Calculated properties

NpNi2Ge2 in P4/mmm, No. 123 (+1.5% uniaxial strain along [001]) was studied in DFT-PBEsol, where its ρ equals 10.79 g cm⁻³, its mean nearest-neighbour (NN) spacing equals 2.472 Å and its longest center-to-vertex distance in the Ni coordination polyhedron equals 2.337 Å.

Within DFT-PBEsol, VAu2 in Immm, No. 71 (remark: not the ground state) is found to have a ρ of 15.50 g cm⁻³, a mean nearest-neighbour (NN) spacing of 2.747 Å, an a-axis lattice constant of 3.215 Å, a b-axis lattice constant of 3.522 Å, a cell parameter along the c axis of 8.420 Å and an average of the 12 shortest interatomic distances from the V site of 2.843 Å.

Within DFT (r2SCAN), V4Mo3Ni in P4/mmm, No. 123 is found to have a ρ of 8.241 g cm⁻³, a mean nearest-neighbour (NN) spacing of 2.612 Å, an a-axis lattice constant of 3.056 Å, a cell parameter along the c axis of 11.88 Å and an average of the 14 shortest interatomic distances from the Ni site of 2.753 Å.

cubic GeS in Fm-3m, No. 225 was studied in DFT (r2SCAN), where its ρ equals 4.442 g cm⁻³, its mean nearest-neighbour (NN) spacing equals 2.695 Å, its a-axis lattice constant equals 5.389 Å and its average of the 6 shortest interatomic distances from the Ge site equals 2.695 Å. As measured, GeS (amorphous) has a density of 3.31 g/cm³ (red-brown form, specific gravity).